Relaxed structures from a DFT study of the aqueous oxidation of the Si-Ge bond of Si(OH)3-Ge(SiH3)3 (a cluster model of SiGe) by peracetic acid; 3 further explicit waters, multistep oxidation

They can include metastable forms and fragments. Learned potentials proposed many of the starting structures.

The reactants' complex (2 C, 1 Ge, 22 H, 9 O and 4 Si atoms, singlet), relaxed in B3LYP-D4 in a continuum of water:
38
pbc="F F F"
O 1.333 -0.939 -1.147
Si -0.154 -0.432 -0.656
O -1.104 -0.914 -1.915
O -0.181 1.198 -0.443
Ge -0.865 -1.37 1.414
Si -2.583 0.013 2.332
Si -1.706 -3.573 1.033
Si 0.963 -1.47 2.95
O 3.162 1.841 -1.737
O 2.983 2.504 -0.481
C 2.982 1.659 0.572
C 2.795 2.413 1.851
O 3.102 0.454 0.469
O -0.396 0.439 -4.241
O -3.758 -1.016 -1.526
O 0.779 2.347 -2.744
H 2.093 -0.518 -0.691
H -2.091 -0.936 -1.779
H 0.112 1.749 -1.209
H -2.033 1.351 2.675
H -3.156 -0.589 3.565
H -3.684 0.198 1.35
H -2.915 -3.521 0.168
H -0.682 -4.412 0.358
H -2.078 -4.226 2.316
H 1.402 -0.105 3.333
H 0.551 -2.192 4.183
H 2.113 -2.192 2.347
H 2.279 2.035 -2.18
H 1.767 2.224 2.198
H 3.489 2.013 2.603
H 2.943 3.492 1.721
H 0.218 -0.112 -4.75
H -0.688 -0.13 -3.49
H -4.019 -0.363 -0.856
H -3.962 -1.873 -1.117
H 0.389 1.713 -3.406
H 0.601 3.242 -3.071

The products' complex (2 C, 1 Ge, 22 H, 9 O and 4 Si atoms, singlet), relaxed in B3LYP-D4 in a continuum of water:
38
pbc="F F F"
O -0.246 2.475 2.062
Si 0.857 1.296 1.861
O 1.649 1.065 3.28
O 1.988 1.653 0.739
Ge 0.829 -1.755 1.043
Si 2.376 -2.316 2.795
Si 1.917 -1.414 -1.074
Si -1.039 -3.26 0.991
O 0.094 -0.108 1.515
O -1.234 1.538 -1.881
C -1.498 0.429 -2.36
C -1.148 0.05 -3.767
O -2.13 -0.501 -1.686
O -2.27 2.755 0.319
O 1.264 2.686 -1.637
O -2.541 0.013 0.816
H -0.977 2.617 1.404
H 2.354 1.681 3.525
H 1.716 2.03 -0.14
H 1.726 -2.183 4.123
H 3.578 -1.449 2.735
H 2.792 -3.729 2.597
H 1.946 -2.706 -1.807
H 1.171 -0.415 -1.871
H 3.311 -0.946 -0.873
H -1.859 -3.073 2.214
H -1.881 -3.052 -0.212
H -0.49 -4.64 0.971
H -1.613 -0.015 1.154
H -0.811 -0.994 -3.816
H -2.06 0.14 -4.381
H -0.383 0.727 -4.166
H -1.939 2.38 -0.533
H -2.625 3.633 0.118
H 1.865 2.38 -2.334
H 0.394 2.289 -1.861
H -2.77 0.962 0.847
H -2.314 -0.24 -0.711

An intermediate (2 C, 1 Ge, 22 H, 9 O and 4 Si atoms, singlet), relaxed in B3LYP-D4 in a continuum of water:
38
pbc="F F F"
O -0.032 -1.453 -1.092
Si 0.184 -0.154 -0.029
O 0.302 1.361 -0.743
O 1.944 -0.323 -0.088
Ge 0.125 -0.403 2.386
Si 0.257 -2.739 2.87
Si -1.83 0.458 3.444
Si 2.061 0.646 3.317
O -1.621 0 0.279
O -2.524 -0.025 -0.9
C -2.859 1.188 -1.354
C -3.941 1.102 -2.391
O -2.348 2.223 -0.957
O 1.91 2.21 -2.735
O 3.057 -0.052 -2.325
O 1.429 -1.747 -3.369
H -0.956 -1.695 -1.255
H -0.548 1.846 -0.749
H 2.283 -1.137 0.315
H -0.945 -3.445 2.351
H 0.352 -3.01 4.331
H 1.454 -3.337 2.218
H -2.102 1.852 3.003
H -3.022 -0.373 3.128
H -1.681 0.481 4.927
H 1.991 0.71 4.803
H 3.297 -0.098 2.954
H 2.2 2.038 2.811
H 2.516 -0.734 -2.863
H -4.037 0.089 -2.801
H -4.89 1.383 -1.905
H -3.732 1.827 -3.188
H 0.857 -1.732 -2.558
H 2.421 2.985 -2.452
H 1.293 2.005 -1.983
H 2.658 -0.166 -1.358
H 1.76 -2.656 -3.44
H 2.717 0.872 -2.603

A reactant or product on its own (1 Ge, 12 H, 4 O and 4 Si atoms, singlet), relaxed in B3LYP-D4 in a continuum of water:
21
pbc="F F F"
O 1.671 3.037 0.797
Si 0.496 1.917 1.03
O -1.013 2.564 1.008
O 0.531 1.27 2.538
O 0.739 0.832 -0.138
Ge -0.065 -0.78 -0.576
Si -2.385 -0.264 -0.942
Si 0.337 -2.218 1.308
Si 1.13 -1.399 -2.56
H 1.701 3.803 1.39
H -1.317 2.995 0.196
H 1.356 0.867 2.849
H -2.489 0.95 -1.791
H -3.032 -1.408 -1.634
H -3.072 -0.024 0.351
H 1.737 -2.031 1.767
H 0.136 -3.631 0.897
H -0.593 -1.896 2.419
H 2.576 -1.53 -2.248
H 0.612 -2.697 -3.063
H 0.944 -0.355 -3.599
